Calculated properties

Task: estimate the WC result for 3C-Ag.
Answer: density of states N(E) averaged over approximately EF ± 0.2 eV 0.264 states/eV per atom and average vF 14.17 10⁵ m/s

Task: estimate the DFT-r2SCAN result for MgZnO2 [P3m1].
Answer: average volume per atom 12 A^3/atom

Q: What does DFT-HSE06 give for TlBiO3 [Pbcm] (using the TlVO3 cell parameters)?
A: The theoretical band gap is 1.7 eV.

Q: What does DFT-PBEsol give for L12 TiCo3 [Pm-3m]?
A: The density of states N(E) averaged over approximately EF ± 0.2 eV is 1.323 states/eV per atom, the average vF is 2.384 10⁵ m/s, the G_VRH is 120.3 GPa, the Hill Young's modulus EH is 309.4 GPa, the stiffness matrix element C11 is 336.0 GPa and the stiffness matrix element C12 is 193.7 GPa.

Task: estimate the PBEsol+SOC result for Zr3AlC2 [P63/mmc] (on the lattice of Nb3AlC2).
Answer: density of states N(E) averaged over approximately EF ± 0.4 eV 0.387 states/eV per atom

Q: What does revTPSS give for Ba2ZrTiO6 [P4/mmm] (remark: doubtful)?
A: The hole conductivity effective mass (directional harmonic mean) is 1.229 m_e.

Task: estimate the DFT-r2SCAN result for Cu7AuIn4 [P2/m] (on the lattice of Ni7AuIn4).
Answer: density of states N(E) averaged over approximately EF ± 0.4 eV 0.208 states/eV per atom

Task: estimate the DFT-r2SCAN result for MgScGe2 [Amm2].
Answer: density of states N(E) averaged over approximately EF ± 0.2 eV 0.428 states/eV per atom and average vF 4.590 10⁵ m/s

Q: What does GFN1-xTB (tight binding) give for TaSi5Ge6 [P-4m2] (at 4 GPa)?
A: The average volume per atom is 22 A^3/atom.

Q: What does DFT-PBEsol give for Zr [Fm-3m]?
A: The density of states N(E) averaged over approximately EF ± 0.2 eV is 1.431 states/eV per atom, the average vF is 5.072 10⁵ m/s, the Drude plasma energy ħω_p averaged over directions is 6.880 eV and the direction-averaged ρλ is 5.684 10⁻¹⁶ Ω m².

Task: estimate the MACE-MPA-0+D3(BJ) (machine-learned potential) result for Hf2ZrTiO8 [P-42m].
Answer: average volume per atom 11 A^3/atom

Task: estimate the DFT-r2SCAN result for In2PAs [P-4m2].
Answer: average volume per atom 27 A^3/atom

Q: What does DFT-r2SCAN give for SrIn2Ag [P4/mmm] (+1.5% uniaxial strain along [100])?
A: The density of states N(E) averaged over approximately EF ± 0.2 eV is 0.347 states/eV per atom and the average vF is 7.337 10⁵ m/s.

Q: What does PET-OMAD-S (machine-learned potential) give for Rb2PtS2 [Immm] (+1.5% biaxial strain parallel to (001))?
A: The E(ε) − E(0) is 3.552 meV atom⁻¹ and the average in-plane stress (tensile positive) is 1.443 GPa.

Task: estimate the DFT-PBEsol result for W6RuPt [P4/mmm].
Answer: a 3.940 Å, c-axis lattice parameter 7.886 Å, D_calc 18.98 g/cm³ and mean NN distance 2.780 Å

Q: What does PBE+D3(BJ) give for NbWMo2Se8 [P3m1] (at 6 GPa)?
A: The a is 3.247 Å, the c-axis lattice parameter is 24.16 Å, the D_calc is 8.281 g/cm³, the mean NN distance is 2.520 Å, the shortest Se–X distance (X in the first shell) is 2.508 Å and the maximum distance from Se to its first-shell neighbors is 2.546 Å.

Q: What does DFT-PBE give for InGaSn2O6 [R3]?
A: The hole conductivity effective mass (directional harmonic mean) is 1.879 m_e.

Task: estimate the DFT-PBEsol result for calcite CaCO3 [R-3c].
Answer: theoretical band gap 5.0 eV

Q: What does DFT-PBE give for TiTaSi2 [P-6m2] (-1.2% biaxial strain parallel to (010))?
A: The density of states N(E) averaged over approximately EF ± 0.2 eV is 0.479 states/eV per atom and the average vF is 5.842 10⁵ m/s.

Task: estimate the DFT-PBE result for V3MoO6 [R3] (+2.4% [0001] uniaxial strain) (remark: doubtful).
Answer: average volume per atom 10 A^3/atom

Task: estimate the DFT-HSE06 result for ThTi2O6 [C2/c] (+1% [010] uniaxial strain, lateral dimensions fixed).
Answer: theoretical band gap 4.9 eV

Q: What does DFT-PBEsol give for Pb3SnTi2O9 [Pmm2]?
A: The average volume per atom is 13 A^3/atom.

Task: estimate the MACE-MPA-0+D3(BJ) (machine-learned potential) result for Mg2TiSiO6 [Cm].
Answer: bulk modulus B0 165 GPa

Q: What does DFT-PBEsol give for BaCoWSnO6 [F-43m]?
A: The density of states N(E) averaged over approximately EF ± 0.2 eV is 0.448 states/eV per atom, the spin polarisation near the Fermi level is -99.82 % and the maximum local spin moment is 2.599 Bohr magnetons.

Q: What does DFT-r2SCAN give for WNi [P4/mmm] (+1.6% biaxial strain parallel to (001))?
A: The out-of-plane strain ε⊥ for the (001) orientation is -1.728 %.

Q: What does DFT-PBE give for Hf2MoN3 [Immm] (under 12 GPa pressure)?
A: The density of states N(E) averaged over approximately EF ± 0.2 eV is 0.361 states/eV per atom.

Task: estimate the DFT-r2SCAN result for Al3NAs2 [P3m1].
Answer: average volume per atom 18 A^3/atom

Task: estimate the DFT-PBE result for W3Ag [P2/m] (+1% biaxial strain parallel to (001)).
Answer: a 2.728 Å, unit-cell edge length b 4.596 Å, c-axis lattice parameter 5.362 Å, D_calc 16.52 g/cm³, mean NN distance 2.717 Å and shortest Ag–X distance (X in the first shell) 2.728 Å

Q: What does DFT-PBE give for α-NaFeO2-type KBiS2?
A: The E_form is -0.8 eV atom⁻¹.

Task: estimate the DFT-PBE result for RhCo [R-3m] (+1.5% biaxial strain parallel to (0001)).
Answer: density of states N(E) averaged over approximately EF ± 0.2 eV 1.512 states/eV per atom, average vF 3.403 10⁵ m/s, spin polarisation near the Fermi level -33.89 %, maximum local spin moment 1.903 Bohr magnetons, E(ε) − E(0) 7.797 meV atom⁻¹ and average in-plane stress (tensile positive) 6.383 GPa

Task: estimate the DFT (LDA) result for SnSi4C [P3m1] (-0.8% biaxial strain parallel to (0001)).
Answer: density of states N(E) averaged over approximately EF ± 0.2 eV 0.215 states/eV per atom

Task: estimate the DFT-PBE result for a 2D form of VS2 (remark: doubtful).
Answer: net spin moment 0.1 μB per atom